non-crystalline Ge₄₉Se₂₄S₂₇ by r2SCAN+rVV10 (remark: a learned potential made the glass) → mass per unit volume 4.162 g/cc, E-modulus 32.6 GPa, average coordination number Z 2.94, mean bond length 2.404 Å, formation energy E_f -0.150 eV/atom
amorphous As27Ge18Si10Te45 by a learned potential → density (d) 4.920 g/cc, number density n 31.68 atoms/nm³, MCN 2.88
non-crystalline Ge₆As₄₄Te₃₇S₁₃ by r2SCAN+rVV10 (remark: a learned potential made the glass) → mass per unit volume 4.872 g/cc, E-modulus 20.6 GPa, average coordination number Z 2.59, mean bond length 2.545 Å, formation energy E_f 0.0548 eV/atom
non-crystalline Si₂₀As₁₅S₆₅ by a learned potential → density (d) 2.080 g/cc, number density n 33.23 atoms/nm³, MCN 2.561
a-Ni₇₉Au₁₁P₁₀ by r²SCAN (remark: a learned potential made the glass) → mass per unit volume 10.17 g/cc, average coordination number Z 11.9, mean bond length 2.514 Å, formation energy E_f -0.0311 eV/atom
non-crystalline Ge₅Te₄₅S₅₀ by r2SCAN+rVV10 (remark: a learned potential made the glass) → mass per unit volume 4.184 g/cc, E-modulus 17.2 GPa, average coordination number Z 2.21, mean bond length 2.465 Å, formation energy E_f 0.0731 eV/atom
a-Ca₇₀Zr₂₀La₁₀ (at.%) by r²SCAN (remark: a learned potential made the glass) → mass per unit volume 2.579 g/cc, average coordination number Z 12.2, mean bond length 3.788 Å, formation energy E_f 0.159 eV/atom
non-crystalline HfO₁.₁₀₆N₀.₅₉₆ by r2SCAN+rVV10 (remark: a learned potential made the glass) → mass per unit volume 10.01 g/cc, E-modulus 165 GPa, cation coordination number (mean) 6.03, mean bond length 2.129 Å, formation energy E_f -2.99 eV/atom
non-crystalline Ge₃₃Si₁₇Se₅₀ by r2SCAN+rVV10 (remark: a learned potential made the glass) → mass per unit volume 4.187 g/cc, E-modulus 29.8 GPa, average coordination number Z 2.99, mean bond length 2.412 Å, formation energy E_f -0.187 eV/atom
non-crystalline 59.1SiO₂·13.6B₂O₃·27.3ZnO by r2SCAN+rVV10 (remark: a learned potential made the glass) → mass per unit volume 2.622 g/cc, E-modulus 47.9 GPa, cation coordination number (mean) 3.73, mean bond length 1.655 Å, formation energy E_f -2.59 eV/atom
non-crystalline 87.6HfO₂·9.6Nb₂O₅·2.8Al₂O₃ by r2SCAN+rVV10 (remark: a learned potential made the glass) → mass per unit volume 8.431 g/cc, E-modulus 136 GPa, cation coordination number (mean) 6.35, mean bond length 2.082 Å, formation energy E_f -3.54 eV/atom
non-crystalline Ge₉As₄₁Sb₁₁Te₃₉ by r2SCAN+rVV10 (remark: a learned potential made the glass) → mass per unit volume 5.360 g/cc, E-modulus 23.1 GPa, average coordination number Z 2.76, mean bond length 2.643 Å, formation energy E_f 0.0813 eV/atom
non-crystalline 94.7TiO₂·5.3Nb₂O₅ by r2SCAN+rVV10 (remark: a learned potential made the glass) → mass per unit volume 3.984 g/cc, E-modulus 113 GPa, cation coordination number (mean) 5.56, mean bond length 1.936 Å, formation energy E_f -3.24 eV/atom
non-crystalline Si₀.₅₁Y₀.₃Al₀.₁₉O₀.₈₇₇N₀.₅₈₅ by r2SCAN+rVV10 (remark: a learned potential made the glass) → mass per unit volume 3.720 g/cc, E-modulus 133 GPa, cation coordination number (mean) 4.75, mean bond length 1.975 Å, formation energy E_f -2.50 eV/atom
non-crystalline Hf₀.₇₁La₀.₂₉O₀.₈₅₁N₀.₆₆₉ by r2SCAN+rVV10 (remark: a learned potential made the glass) → mass per unit volume 8.696 g/cc, E-modulus 120 GPa, cation coordination number (mean) 5.98, mean bond length 2.258 Å, formation energy E_f -2.81 eV/atom
non-crystalline Ge₅Te₃₀Se₆₅ by r2SCAN+rVV10 (remark: a learned potential made the glass) → mass per unit volume 4.789 g/cc, E-modulus 15.7 GPa, average coordination number Z 2.17, mean bond length 2.512 Å, formation energy E_f 0.0601 eV/atom
a-Fe₆₂Co₁₅B₁₅C₈ by r²SCAN (remark: a learned potential made the glass) → mass per unit volume 7.462 g/cc, average coordination number Z 11.8, mean bond length 2.440 Å, formation energy E_f 0.0898 eV/atom
non-crystalline Ge₁₄As₃₆Sb₂₀Te₃₀ by r2SCAN+rVV10 (remark: a learned potential made the glass) → mass per unit volume 5.473 g/cc, E-modulus 25.8 GPa, average coordination number Z 2.89, mean bond length 2.657 Å, formation energy E_f 0.0808 eV/atom
non-crystalline 78.8SiO₂·21.2B₂O₃ by r2SCAN+rVV10 (remark: a learned potential made the glass) → mass per unit volume 2.078 g/cc, E-modulus 44.0 GPa, cation coordination number (mean) 3.65, mean bond length 1.546 Å, formation energy E_f -2.83 eV/atom
non-crystalline As₅₀Sb₇Te₄₃ by r2SCAN+rVV10 (remark: a learned potential made the glass) → mass per unit volume 5.363 g/cc, E-modulus 21.4 GPa, average coordination number Z 2.63, mean bond length 2.642 Å, formation energy E_f 0.106 eV/atom
a-Fe₇₅Co₁₀B₁₀C₅ by r²SCAN (remark: a learned potential made the glass) → mass per unit volume 7.539 g/cc, average coordination number Z 12.2, mean bond length 2.500 Å, formation energy E_f 0.0958 eV/atom
non-crystalline Ge₁₉As₁₃Se₄₇.₆S₂₀.₄ by a learned potential → density (d) 3.594 g/cc, number density n 31.99 atoms/nm³, MCN 2.515
amorphous Ta55Te45 oxide by r2SCAN+rVV10 (remark: a learned potential made the glass) → mass per unit volume 6.461 g/cc, E-modulus 65.0 GPa, cation coordination number (mean) 4.90, mean bond length 1.957 Å, formation energy E_f -2.22 eV/atom
amorphous Co86P14 by r²SCAN (remark: a learned potential made the glass) → mass per unit volume 8.361 g/cc, average coordination number Z 12.3, mean bond length 2.493 Å, formation energy E_f -0.0357 eV/atom
a-Ca₅₂Zr₂₁Pd₁₈Ti₉ by r²SCAN (remark: a learned potential made the glass) → mass per unit volume 3.509 g/cc, average coordination number Z 11.9, mean bond length 3.439 Å, formation energy E_f -0.128 eV/atom
non-crystalline 88.9ZnO·11.1Ga₂O₃ by r2SCAN+rVV10 (remark: a learned potential made the glass) → mass per unit volume 5.373 g/cc, E-modulus 88.3 GPa, cation coordination number (mean) 4.10, mean bond length 1.953 Å, formation energy E_f -1.64 eV/atom
a-Fe₅₈Co₁₀B₃₂ by r²SCAN (remark: a learned potential made the glass) → mass per unit volume 7.205 g/cc, average coordination number Z 11.7, mean bond length 2.382 Å, formation energy E_f -0.0261 eV/atom
non-crystalline Si₀.₆Al₀.₄O₁.₀₃₅N₀.₅₁ by r2SCAN+rVV10 (remark: a learned potential made the glass) → mass per unit volume 2.853 g/cc, E-modulus 151 GPa, cation coordination number (mean) 4.05, mean bond length 1.732 Å, formation energy E_f -2.34 eV/atom
a-Ni₅₀W₅₀ (at.%) by r²SCAN (remark: a learned potential made the glass) → mass per unit volume 15.10 g/cc, average coordination number Z 12.3, mean bond length 2.663 Å, formation energy E_f 0.209 eV/atom
a-Co₇₀B₂₁P₉ by r²SCAN (remark: a learned potential made the glass) → mass per unit volume 7.924 g/cc, average coordination number Z 11.7, mean bond length 2.377 Å, formation energy E_f -0.0580 eV/atom
non-crystalline Ge₁₁.₅Si₁₁As₂₄Se₅₃.₅ by a learned potential → density (d) 3.907 g/cc, number density n 32.83 atoms/nm³, MCN 2.701
a-Fe₇₆B₁₇C₇ by r²SCAN (remark: a learned potential made the glass) → mass per unit volume 7.310 g/cc, average coordination number Z 12.0, mean bond length 2.453 Å, formation energy E_f 0.0690 eV/atom